DFT results

Compound; Symmetry; Method; Result; experiment
Co-Ni-Be compound Co2Ni2Be; I4/mmm; r2SCAN meta-GGA; "modulus of elasticity in shear 111 GPa; elastic modulus (E) 282 GPa"; -
Gd4N2Se3; C2/m; r2SCAN meta-GGA; volume 23.6 Å^3/atom; -
chalcopyrite MgN2Si; -; DFT (PBE); volume 10.8 Å^3/atom; -
CsGaSi2O6; I41/a; r2SCAN+rVV10; heat of formation -2.77 eV per atom; -
CsCu3O2; P-3m1; HSE06 hybrid DFT; calculated energy gap 2.79 eV; -
rubidium palladium iodide Rb2PdI6; I4/m; HSEsol; magnetic moment per atom 0.00 μB per atom; -
CsZn2(BO3)F2; R32; r2SCAN+rVV10; "ρ 4.04 g/cm^3; decomposition energy (negative if stable) 43 meV per atom; atomization energy per atom 4.70 eV per atom"; -
yttrium indium fluoride YInF6; P-1; r2SCAN meta-GGA; volume 12.6 Å^3/atom; -
gadolinium zinc aluminum germanide GdZnAlGe2; P3m1; r2SCAN meta-GGA; calculated energy gap 0.00 eV; -
ScBC; Cmcm; r2SCAN meta-GGA; magnetic moment per atom 0.00 μB per atom; -
lithium praseodymium oxide LiPrO2; I4/mcm; r2SCAN meta-GGA; heat of formation -2.58 eV per atom; -
gadolinium gold silicide GdAuSi; P6_3/mmc; r2SCAN meta-GGA; magnetic moment per atom 2.42 μB per atom; -
Li6BeN3; R-3m; r2SCAN meta-GGA; volume 9.3 Å^3/atom; -
magnesium vanadium oxide MgV2O4; I4_1/a; r2SCAN+U; "ρ 4.22 g/cm^3; decomposition energy (negative if stable) -38 meV per atom"; MgV2O4 (magnesiocoulsonite, spinel, Fd-3m): density = 4.31 g/cm³ (natural mineral)
MgBr2·9H2O; C2/c; GW (G0W0 from r2SCAN); calculated energy gap 7.87 eV; -
magnesium iron germanide Mg3FeGe2; Cmmm; DFT (PBE); "highest magnetic moment on any atom 2.79 Bohr magnetons; magnetic polarization J 0.00 T; modulus of the electron spin polarization P(EF) 0.0 %; energy of the lowest non-ferromagnetic order relative to the ferromagnetic state -92 meV per magnetic atom"; -